Calculated properties

barium zinc germanide Ba3Zn2Ge4 (C2/m) by r2SCAN meta-GGA => states at the Fermi level 0.22 per eV per atom
Y-Ni-Ga-Al compound Y3NiGa2Al3 (P-62m) by r2SCAN meta-GGA => states at the Fermi level 0.27 per eV per atom
La-Ni-Cu-Zn compound LaNiCu2Zn (Imm2) by r2SCAN meta-GGA => states at the Fermi level 0.50 per eV per atom
tantalum chromium gallium carbide TaCrGaC (P-3m1) by r2SCAN meta-GGA => states at the Fermi level 0.32 per eV per atom
manganese rhodium iridium oxide MnRhIrO6 (P-31c) by r2SCAN+U => states at the Fermi level 0.34 per eV per atom
Ca-Rh-In-Sn compound Ca3RhIn3Sn2 (P-62m) by r2SCAN meta-GGA => states at the Fermi level 0.63 per eV per atom
La-Y-Ag-Bi compound LaYAg2Bi4 (P4mm) by r2SCAN+rVV10 => states at the Fermi level 0.40 per eV per atom
Hf-Cu-Ga compound Hf3Cu6Ga5 (Immm) by r2SCAN meta-GGA => states at the Fermi level 0.36 per eV per atom